Calculated properties

With r2SCAN, we obtain for a neutral vacant nitrogen site (VN) (next to 1 Mg and 3 Sn) in MgSnN$_2$ [R3m, no. 160] (supercell of 28 atoms) an average nearest-neighbor outward relaxation at the defect site of -0.013 Å and a largest displacement of a host atom of 0.121 Å. With PBEsol, we obtain for a neutral Se vacancy in Zn2SeTe [R3m] (28-atom cell) an average nearest-neighbor outward relaxation at the defect site of -0.010 Å and a largest displacement of a host atom of 0.839 Å.